First-principles data

r²SCAN+rVV10 gives Sc(NO3)2(OH)·3H2O in P-1, No. 2 a valence-band separation Ev1 − Ev2 of 0.00 eV. r2SCAN meta-GGA predicts that La7Mg in Fm-3m has a formation enthalpy of -0.03 eV atom⁻¹.